Simulation summary

gaseous YCp2(SiH3), name: bis(cyclopentadienyl)(silyl)yttrium by binary-encounter-Bethe (BEB) theory on G0W0 levels//ωB97X-D3(BJ) (remark: not checked against measurements) -> maximum total electron-impact ionization cross section 34.0 Å², electron kinetic energy at the ionisation cross-section peak (E$_{peak}$) 66 eV
wurtzite GaN (P63mc), Mn on Ga's site next to interstitial H, net spin 4 μB at charge +1 and 5 μB at charge 0 by r²SCAN (remark: such energies were too low in their lab check) -> vertical emission energy for radiative capture of an electron by the defect in charge state +1 0.78 eV, vertical photoionization energy for electron emission from charge state 0 2.03 eV, classical (Franck-Condon) emission energy for radiative hole capture at charge 0 0.33 eV, vertical photoionisation energy for hole release from charge state +1 1.58 eV
alpha-calcium fluoride, Ge diffusing interstitially, path: the lowest for long-range travel, charge 0 by r²SCAN (remark: not checked against measurements) -> migration energy E$_m$ at ΔV/V$_0$ = -1.5% (hydrostatic) 0.867 eV, migration energy E$_m$ at ΔV/V$_0$ = +1.5% (hydrostatic) 0.887 eV, migration energy at -2% biaxial strain in the (001) plane for the most favorable orientation 0.735 eV, migration energy at +2% biaxial strain in the (001) plane for the most favorable orientation 0.721 eV, migration energy at -1% strain under uniaxial stress along [110], most favorable orientation 0.816 eV, migration energy at +1% strain under uniaxial stress along [110], most favorable orientation 0.788 eV
trimolybdenum silicide (Pm$\bar{3}$n, #223), Mo-site Al (Al$_\text{Mo}$) by r²SCAN (remark: not checked against measurements) -> solution energy of Al relative to bulk Al and bulk Mo 0.91 eV
one N atom on free-standing monolayer h-BN with a four-atom hole (one N and its three neighbours) whose 6 rim atoms each carry one H, where it lands by rev-vdW-DF2 on r2SCAN+rVV10 geometries (remark: bonds of the sheet break open) -> M$_{tot}$ (spin) 1 μ_B
ordered Hf$_{0.5}$Zr$_{0.5}$O$_2$ (Pc, #7), Hf-site Si adjacent to an O monovacancy (Si$_\text{Hf}$–V$_\text{O}$), O position, neighbour shell 2 Hf + 1 Zr averaging 2.11 Å, spin moment 0 μB at q = 0, 1 μB at q = -1, metastable at q = -1 by HISS (remark: it has rearranged away from the named sites; the host also self-traps holes; such values missed their lab check) -> luminescence band width at 0 K for capture of a hole by the defect with charge -1 0.53 eV
oxidation of the Si–Ge linkage in the SiGe model compound Si(GeH$_3$)(SiH$_3$)(OH)–GeH$_3$ with AcOOH in H2O, 1 M etchant, +3 explicit H2O, multi-step oxidation by PBE0-D3(BJ)/SMD//B3LYP-D4 (remark: this method missed its lab check; ωB97M-V's barriers for Ge and SiGe are far above those from measured etch rates) -> overall free-energy barrier ΔG‡ (25 °C, largest climb from the reactants or any earlier minimum) 78.0 kJ/mol, log10 of the Eyring rate constant per bond (s⁻¹) at 25 °C and 1 M etchant -0.9
Si–N bond breaking mediated by two HF in the SiCN model compound Si(CH$_3$)$_3$-NHSiH$_3$ in water, with 3 extra water molecules treated explicitly, 1 mol L⁻¹ preassembled etchant, via an associative pathway by ωB97M-V/C-PCM//B3LYP-D4 (remark: this method missed its lab check; the change with temperature is unreliable; ωB97M-V's Si-N barriers are far below those from measured etch rates) -> lg(k/s⁻¹) per bond from Eyring theory at 80 °C and c(preassociated etchant) = 1 mol/L 5.7
TiN(001)/a-ZrO$_2$/TiN(001) (+5.2 O/nm²), N atom (bonded to 5 Ti at 2.06 to 2.15 Å; 3.1 Å from the defect's centre; in the electrode's outer plane) at N on O's site (2.0 Å into the amorphous ZrO2 from the electrode's outer plane) in a stack by PBEsol ΔSCF on r2SCAN geometries (remark: atoms' shifts narrowly missed their lab check; one small model of the interface) -> N 1s XPS peak position in binding energy (E$_F$ = 0, calibrated to one measured peak) 396.60 eV, N 1s binding energy shift with respect to the average peak position within the electrode without the defect -0.89 eV, initial-state contribution to the N 1s core-level shift relative to the mean line position inside the electrode without the defect -0.83 eV, contribution of final-state effects to the nitrogen 1s XPS shift from the mean peak position inside the electrode of the defect-free system -0.06 eV
polar orthorhombic (Pca2_1) HfO$_2$, La on 6.25% of cation sites, compensating O vacancies on 1.56% of O sites, uncompensated O vacancies on 1.56% of O sites, stress-free, one Hf$_{30}$La$_2$O$_{62}$ SQS, homogeneous ferroelectric reversal, oxygen shifting across the cation planes via the Pbcm phase by r2SCAN+rVV10 (remark: not checked against measurements; an electronic state is unsure; a structure wasn't relaxed in its final electronic state; sensitive to the k-mesh or electronic state) -> barrier height for polarization switching 133.2 meV per formula unit, energy of the switched state referenced to the as-built state, dopants staying on the same sites -0.3 meV per formula unit
otherwise clean (10$\bar{1}$0)-oriented InN surface, reaction C2H5* + H* → C2H6(g) (recombinative desorption) at two bonded surface atoms (In-C2H5 and N-H), in-plane supercell area 1.61 nm² by r2SCAN+rVV10 -> Bader charge of the reacting In atom at the transition state 1.54 e, Bader charge of the reacting N atom at the transition state -1.50 e, Bader charge of the reacting H atom at the transition state 0.34 e, Bader charge of the reacting C atom at the transition state -0.35 e
non-crystalline In-Ga oxide of metal composition In:Ga = 2:1, random O atom, non-defective by r2SCAN with half a core hole (remark: such values missed their lab check; a learned potential made the glass) -> mean O K-edge absorption onset over the 7 sites bonded to 3 In (cross-section threshold 0.25 Mb, 1 eV broadening, calibrated to the measured ZnO peak) 531.05 eV, photon energy at which the O K-edge cross-section first reaches 0.25 Mb, averaged over the 18 sites bonded to 3 In and 1 Ga (1 eV broadening, calibrated to the measured ZnO peak) 531.87 eV, mean O K-edge absorption onset over the 12 sites bonded to 4 In (cross-section threshold 0.25 Mb, 1 eV broadening, calibrated to the measured ZnO peak) 531.50 eV, photon energy at which the O K-edge cross-section first reaches 0.25 Mb, averaged over the 6 sites bonded to 1 In and 2 Ga (1 eV broadening, calibrated to the measured ZnO peak) 532.45 eV, mean O K-edge centroid energy for 64 sites (528–548 eV window, 1 eV broadening, calibrated against the experimental ZnO peak) 538.65 eV, normalized first moment of the O K-edge XAS over 528–548 eV (1 eV broadening, energy axis aligned to the experimental ZnO peak, lowest of 64 sites) 537.93 eV
hydroxylated m-ZrO$_2$(001) surface at a bridging OH coverage of 7.5 nm⁻², band of the O-H stretch of OH bonded to two Zr (one mode per cell) at the reacting site before the step O-H* + SiMe3(NMe2) → O-SiMe3* + HNMe2, 1.1 nm² per periodic cell by r2SCAN+rVV10 (remark: such values missed their lab check in r2SCAN+rVV10) -> vibrational frequency in the harmonic approximation 3812 cm-1, anharmonicity-corrected wavenumber (Morse model) 3626 cm-1, vibrational wavenumber in the harmonic approximation with hydrogen exchanged for deuterium 2774 cm-1
non-crystalline Ga-Zn oxide of metal composition Ga:Zn = 1:1, O atom (neighbours Ga at 1.77 Å (which has 4 O), Zn at 1.97 Å (3 O), Zn at 2.01 Å (5 O); 2.84 Å from the defect) at interstitial H (charge -1; as H on metal; nearest metals Zn at 1.7 Å, Zn at 1.7 Å, Zn at 3.2 Å, Ga at 3.3 Å and Ga at 3.3 Å) by HSE06 ΔSCF on r2SCAN geometries (remark: not checked against measurements; a learned potential made the glass; usually not the lowest form at this charge; without the cell's charged background, about 0.2 eV higher per unit of positive charge) -> core-electron binding energy shift ΔCEBE of O 1s from the O mean in the defect-free film -1.42 eV
non-crystalline In-Ga oxide of metal composition In:Ga = 1:2, O atom (bonded to 1 In and 2 Ga at 1.85 to 2.26 Å), sample 3, generated by quenching, no defect introduced by r²SCAN (remark: such values missed their lab check; a learned potential made the glass) -> electric quadrupole coupling constant C_Q of the O-17 nucleus 6.01 MHz, asymmetry parameter of the nuclear quadrupole interaction 0.24
substitutional F at the O site in a-InGaZnO with In:Ga:Zn = 1:3:6, at the oxygen site bound to gallium at 1.87 and 1.95 Å and to zinc at 1.99 and 2.33 Å prior to defect formation by HSE06 (relaxed in HSE06) (remark: a learned potential made the glass; not checked against measurements; one site in one model) -> Fermi level, counted upwards from the conduction band minimum, at which the ion takes two electrons and parts into a neutral O vacancy and a distant ion (charge +1) 0.37 eV